DFT results

We ran HSE06 hybrid DFT on Zr4PtGa (I422, no. 97) (remark: doubtful: it includes the strain energy of another functional's geometry) and found that its formation energy from the elements is -0.7 eV/atom. We ran SevenNet-l3i5 (machine-learned potential) on Mg6YSc3Co4 (Cm, no. 8) (remark: doubtful: it relaxed to a cell whose proportions differ from the given one's by over 8%) and found that its formation energy from the elements is -0.2 eV/atom. We ran r2SCAN+D3(BJ)+SOC on SnGeSSe3 (P3m1, no. 156) and found that its formation energy from the elements is -0.3 eV/atom. We ran PET-OMAD-S (machine-learned potential) on CV2 (Pbcn, no. 60) and found that its formation energy from the elements is -0.5 eV/atom. In experiments on CV2 (phase not stated), the formation enthalpy is -147.5 kJ/mol (298 K). We ran r2SCAN meta-GGA on FeNi3P2 (C2/c, no. 15) and found that its formation energy from the elements is -0.4 eV/atom. When MoNi2 (P6/mmm) is calculated with BLYP (remark: doubtful: it includes the strain energy of another functional's geometry), the formation energy from the elements is 0.0 eV/atom. When YNi6Ge6 (P6/mmm, no. 191) is calculated with HSE06 hybrid DFT (remark: doubtful: it includes the strain energy of another functional's geometry), the formation energy from the elements is -0.4 eV/atom. When Ca2CdSb2 (Pnma, no. 62) is calculated with r2SCAN+rVV10 (remark: doubtful: it includes the strain energy of another functional's geometry), the formation energy from the elements is -0.9 eV/atom.